Calculated properties

According to the study of a defect (r2SCAN, against HSE06's band edges, with one trapped carrier's self-interaction removed), Zn on the Ga site in monoclinic gallium oxide has a defect's formation energy in mid-gap, under the growth that favours it of 1.46 eV.
At the r2SCAN+rVV10 level, the (111) surface of MgPdIn (F-43m) shows a surface energy of 1.0 J/m2.
At the r2SCAN+rVV10 level, HfZr3 (No. 194) shows a bulk modulus of 101 GPa.
According to r2SCAN meta-GGA, ErCoGe2 (Cmcm) (remark: 4f levels left out) has a theoretical band gap of 0.0 eV.
According to HSE06 with spin-orbit coupling where it matters, over all directions, double perovskite strontium magnesium tungstate (No. 87) has a mean electron mass of 1.41 m_e.
According to BEEF-vdW, on RPBE's structures, the Ta4AlC3(10-10) surface (No. 194) has an adsorption energy of O by BEEF-vdW of -2.17 eV.
According to r2SCAN meta-GGA, fcc tin has a density of 7.21 g/cm³, a cohesive energy of 3.01 eV/atom and a states at Fermi level of 0.511 per eV per atom. In the lab, Sn (I41/amd) shows a density of 7.2984 g/cm³ (293 K) and a cohesive energy of 301.2 kJ/mol (enthalpy of atomisation).
At the the study of adsorption in HSE06+D4 (starting from r2SCAN's structures) level, the Ag2HgSiSeS3(010) surface (No. 8) (remark: at this coverage) shows an adsorption energy of H by HSE06+D4 of 0.29 eV.
At the r2SCAN+U+rVV10 level, the (111) surface of TiVO4 (C2221) shows a surface energy of 0.9 J/m2.
At the r2SCAN meta-GGA level, HfTi3C4 (R-3m) shows a bulk modulus of 255 GPa.
According to r2SCAN meta-GGA, the Pd2ZrGe(11-20) surface (No. 194) (slab: large) has an adsorption energy of H by r2SCAN of -0.82 eV.
According to r2SCAN+rVV10, CdIn2SnAs4 (No. 82) has an energy of formation of -0.3 eV/atom.
At the r2SCAN meta-GGA level, BaSrHfSnO6 (No. 216) shows a bulk modulus of 169 GPa.
According to r2SCAN meta-GGA, Sr6Co4O13 (No. 65) has a shear modulus of 64 GPa and a Young's modulus of 163 GPa.
According to r2SCAN+rVV10, the La4Ni2Ru(001) surface (No. 122) (spin-restricted) has a surface energy of 1.0 J/m2.
At the r2SCAN+rVV10 level, TaCr2 (P63/mmc) shows a net moment of 0.0 μB/atom.